We ran MVS on MoGd₆O₁₂ (space group R3̄) and found that its largest on-site spin moment is 6.745 Bohr magnetons.
When Cu₂RuNi₂Ir (space group C2/m) is calculated with HSE06, the computed Eg is 0.00 eV.
We ran r2SCAN on a neutral vacant Zn site (Va_Zn) (site 1 of 2) in SnZn₂Zr₅ (space group Fmmm) (32-atom cell, chemical potentials of the pure elements) (remark: doubtful: it includes the strain energy of another functional's geometry) and found that its E_f is 1.28 eV.
When Ag₂CuAu₉ (space group Cmmm) is calculated with PBEsol, the volume per atom is 16.5 Å³/atom.
We ran LDA on Se substituting for Al (Se_Al) in cubic AlP (sublattice concentration 1/27) (remark: doubtful) and found that its computed max. energy gap near EF is 0.507 eV. Experimentally, undoped AlP (zincblende, F-43m) has a band gap of 2.45 eV (298 K, indirect).
We ran MS-B86bl on the (110) surface of CaZr4Zn5 (space group P4/mmm) (9.5 Å film) and found that its E_vac − EF is 3.66 eV.
When Hg₄MgSe₃STe (space group C222₁) is calculated with PBEsol, the volume per atom is 28.6 Å³/atom.
We ran PBEsol on the Cu₂PtCo (110) surface (space group P4mm) (5.6 Å thick) and found that its total magnetic moment per atom is 0.55 μB/atom.